DFT (PBEsol) gives Cl diffusion along the coincidence interface of W(001) with TiN(001) (matched at 8:9 surface cells, rotated by 45°, TiN strained by -0.2% and -0.2%) (remark: the same calculation in r2SCAN missed its lab check; an idealized interface) a migration barrier of the pair of substitutional Cl and a vacancy on W sites (along [010]) of 3.07 eV, a migration barrier of the pair of substitutional Cl and a vacancy on W sites (along [-100]) of 3.07 eV and a migration barrier of the Cl interstitial or interstitialcy (along [010]) of 2.77 eV.